DFT results

Q: What does rigid-ion Morse (force field) give for ordered Ge0.5Sn0.25Si0.25O2 (Pmmm) (+2% uniaxial strain along [001])?
A: The mean atomic volume is 9.9 Å³ per atom.

Task: estimate the MACE-MPA-0 (machine-learned potential) result for In5GaN3As3 (P3m1) (at 5 GPa).
Answer: mean atomic volume 16.7 Å³ per atom